Task: estimate the r²SCAN+rVV10 result for NiAl(110) on LiCl(110) (rock salt structure).
Answer: interface distance d_int 2.73 angstrom

Task: estimate the r²SCAN+rVV10 result for Co(0001) on a TaN-ended ε-TaN-type TaN(112̄1) substrate.
Answer: interface distance d_int 1.78 angstrom

Q: What does r²SCAN+rVV10 give for Sb(0001) on In2O3(11−20) (corundum structure)?
A: The interface distance d_int is 2.06 angstrom.

Q: What does r²SCAN+rVV10 give for TiN(001) on an α-silicon nitride-type Si₃N₄(0001) substrate?
A: The interface distance d_int is 2.13 angstrom.

Q: What does r²SCAN+rVV10 give for Au(111) on SnO2(110) (rutile structure)?
A: The interface distance d_int is 1.96 angstrom.

Task: estimate the r²SCAN+rVV10 result for Ir(001) on a Mo₂C(111) substrate.
Answer: interface distance d_int 1.59 angstrom

Task: estimate the r²SCAN+rVV10 result for Ir(001) on CaZrO3(001) (orthorhombic perovskite structure).
Answer: interface distance d_int 2.02 angstrom

Q: What does r²SCAN+rVV10 give for Sn(100) on a rutile-type TiO₂(100) substrate?
A: The interface distance d_int is 2.51 angstrom.

Q: What does r²SCAN+rVV10 give for Pd(001) on a CdF₂(110) substrate?
A: The interface distance d_int is 2.27 angstrom.

Task: estimate the r²SCAN+rVV10 result for Cu₃Au(111) on a Ti-ended CaTiO₃(010) substrate.
Answer: interface distance d_int 2.09 angstrom

Q: What does r²SCAN+rVV10 give for Pd(001) on a WO₃(1̄01) substrate?
A: The interface distance d_int is 1.71 angstrom.

Q: What does r²SCAN+rVV10 give for W(110) on YAlO3(100) (orthorhombic perovskite structure)?
A: The interface distance d_int is 1.85 angstrom.

Task: estimate the r²SCAN+rVV10 result for W(110) on CoSi2(111) (fluorite structure).
Answer: interface distance d_int 1.96 angstrom

Task: estimate the r²SCAN+rVV10 result for TiN(001) on an AlF₃(011̄2) substrate.
Answer: interface distance d_int 2.10 angstrom

Task: estimate the r²SCAN+rVV10 result for Pt3Sn(111) on LaScO3(001) (orthorhombic perovskite structure).
Answer: interface distance d_int 2.09 angstrom

Q: What does r²SCAN+rVV10 give for Pt(001) on a BeAl₂O₄(100) substrate?
A: The interface distance d_int is 1.76 angstrom.